Calculated properties

Task: estimate the optB88-vdW//rev-vdW-DF2 result for the reaction Co(tmeda)Cl2* → Co(tmeda)Cl* + Cl* on Si-terminated CoSi2(111) precovered with 5.4 CH3 per nm² (1.49 nm² cell, tmeda: tetramethylethylenediamine) (remark: the same calculation in rev-vdW-DF2 missed its lab check on clean surfaces' barriers; the surface itself rearranges; the barrier may be too low, as DFT didn't follow the whole path).
Answer: activation energy from the adsorbed reactant 0.05 eV

Task: estimate the BEEF-vdW on rev-vdW-DF2 geometries result for an ordered monolayer of the phosphonic acid C6H7O3P (R-PO(OH)2 → RPO3H* + H*, R = phenyl, H* on a surface anion) on adsorbate-free RuO$_{2}$(110) (3.4 molecules/nm², 2 per cell) (remark: not checked against measurements; r2SCAN+rVV10's magnetism here may be an artefact).
Answer: bare-surface work function Φ$_{0}$ 5.79 eV

Q: What does r2SCAN on HSE06 geometries give for Ga on As's site next to N on As's site in zinc-blende GaAs [F-43m] (charge +1, spin 1/2, about C1 symmetry, nucleus: As with 4 Ga at 2.44 to 2.47 Å, 4.16 Å from the atom with the most spin)?
A: The C$_{Q}$(⁷⁵As) is 12.4 MHz and the site spin magnetisation (Voronoi-cell integration) is 0.044 electrons.

Task: estimate the PBE0-D3(BJ)/SMD//B3LYP-D4 result for the aqueous oxidation of the Si-H bond of Si-H on the dimer of a nine-atom cage cut from Si(100) and capped with H (a cluster model of silicon) by H2O2 with HF (3 more explicit waters, c(etchant) = 1 mol/L, etchant preassembled, oxidation in one step) (remark: this method missed its lab check; the change with temperature is unreliable).
Answer: log10 k (Eyring, per bond, k in s⁻¹, 80 °C, 1 M preassociated etchant) -7.1

Task: estimate the harmonic transition-state theory on RPBE//rev-vdW-DF2 result for the loss of one H atom from adsorbed HCHO to the Mo(110) surface, leaving HCO* and H*, at a N(CH$_{3}$)$_{2}$ precoverage of 4.5 per nm² (simulation cell of 1.12 nm² in the surface plane) (remark: the layer rearranges into a higher form than its reference, and a lower one may exist).
Answer: log10 of the rate constant of the forward reaction in s⁻¹ at 200 °C 8.2, log10 of the rate constant of the forward reaction in s⁻¹ at 300 °C 9.0, log10 of the rate constant of the forward reaction in s⁻¹ at 400 °C 9.6 and log₁₀(k_−1/s⁻¹), reverse step, per site with θ = 1 for each reacting adsorbate, T = 300 °C 4.3

Q: What does HSE06 ΔSCF on r2SCAN geometries give for an O atom (neighbours Zn at 1.89 Å (which has 4 O), Zn at 1.97 Å (4 O), Zn at 1.98 Å (4 O), Zn at 2.05 Å (4 O)) in amorphous InZnO_x (In/Zn = 1/5) (defect-free, melt-quenched sample 5) (remark: not checked against measurements; a learned potential made the glass)?
A: The O 1s core-level binding energy shift relative to the O average in the defect-free film is 0.13 eV.

Q: What does binary-encounter-Bethe (BEB) theory on G0W0 levels//ωB97X-D3(BJ) give for gaseous SnMe3(OAc) (name: (acetato)trimethyltin) (remark: this method missed its lab check)?
A: The maximum total ionisation cross section by electron impact is 21.6 Å².

Task: estimate the RPBE//r2SCAN+rVV10 result for the etch step *OH + *OH → *O + H2O(g) (H2O forming from OH and a neighbouring OH; once the site has reacted with 2 HF) on bare bixbyite In2O3(111) (1.78 nm² cell) (remark: not checked against measurements; a better way to the gas may need less; the product is barely a minimum).
Answer: desorption energy of the gas-phase product 0.67 eV